Simulation summary

r²SCAN+rVV10 on rescaled r²SCAN geometries predicts that interstitial Ar in WC [P-6m2] (Ar takes a site of C and pushes that atom out, under 1 bar of Ar, if no compound forms) (remark: not checked against measurements; the small cell strains the interstitial, raising its energy) has a log₁₀ solubility of Ar (Ar/host atomic ratio) at 100 °C of -229.2, a log₁₀ solubility of Ar (Ar/host atomic ratio) at 400 °C of -130.0 and a log₁₀ solubility of Ar (Ar/host atomic ratio) at 800 °C of -84.0.
PBEsol on rescaled r²SCAN geometries gives interstitial Ar in RuO2 [P42/mnm] (under 1 bar of Ar, if no compound forms) (remark: not checked against measurements; run without spin, though r2SCAN would give the crystal moments; the small cell strains the interstitial, raising its energy) a log₁₀ solubility of Ar (Ar/host atomic ratio) at 100 °C of -118.0, a log₁₀ solubility of Ar (Ar/host atomic ratio) at 400 °C of -68.5 and a log₁₀ solubility of Ar (Ar/host atomic ratio) at 800 °C of -45.5.